Computed values

formula, space group, theory, result
Sc6ZnS5, C2/m, r²SCAN, unscreened Drude plasma energy 3.38 eV; smallest principal Drude plasma energy ħω_p 3.29 eV; lowest plasmon energy 18.74 eV; Q_LSP (−ε′/ε″) at 633 nm 0.51; solar absorptance α_s (opaque) 45 %; visible light transmittance of a 10 nm film 43 %
MnV2P3O12, C2/c, HSE06, largest sphere-integrated Mn moment magnitude 4.35 μ_B; largest sphere-integrated V moment magnitude 1.18 μ_B